Computed values

compound; symmetry; system; method; CBM depth below vacuum [eV]
In2MoO6; P4_2/mnm, no. 136; (110) surface, terminated by O over 2 O, from the bulk band edges; DFT (r2SCAN); 6.19